r2SCAN predicts that triclinic ordered VNi4Al0.5Ga0.5 [P-1] has a volume of 11 Å³/atom. r2SCAN gives the (1 0 0) facet of tetragonal Co3Fe [I4/mmm] (film thickness 8.7 Å) a surface energy of 2.5 J/m2. HSE06+D3 predicts that a two-dimensional (2D) nanosheet of trigonal Y2CI2 [P-3m1] (1-layer) has a mean distance to the nearest neighbour of 2.781 Å, a height between the outermost atoms of 6.913 Å and a lattice constant a of 3.843 Å. WC predicts that hexagonal AlCu2Ti [P63/mmc] has a density of states within about 0.4 eV of the Fermi level of 0.466 states/eV per atom. r²SCAN+SOC gives cubic GaCuLaMg [F-43m] a density of states within about 0.4 eV of the Fermi level of 0.406 states/eV per atom. SevenNet-l3i5 (machine-learned potential) gives PdPt7Sn [Imm2] a transverse speed of sound in a polycrystal of 1.538 km/s and an elastic Debye temperature of 205.1 K. PBEsol predicts that a Cd_In center (site 4 of 5) in monoclinic In5TlS6 [P21/m] (on 1 of 20 sublattice sites) (remark: doubtful: the moment doesn't fit the electron count, so bands are partly filled on this k-mesh) has a net spin moment of the cell of 0.555 μB and a largest spin moment on one atom of 0.056 μB. vdW-DF3-opt1 gives a v_W[0] center in cubic ZnRu2W [Fm-3m] (32-atom simulation cell) a density of states within about 0.4 eV of the Fermi level of 0.548 states/eV per atom.